Computed values

| Crystal | Space group | Method | Density of states within about 0.4 eV of the Fermi level [states/eV per atom] |
|---|---|---|---|
| ordered Hf<sub>0.5</sub>Zr<sub>1.5</sub>CN | Pmm2 | BLYP | 0.242 |